First-principles data

1. monoclinic La2Ti2Si2O11 in C2/m: r²SCAN volume 12.6 Å³/atom
2. trigonal Zr3Ti3Mo4Te3Se7S10 in P3: r2SCAN+rVV10 volume 22.7 Å³/atom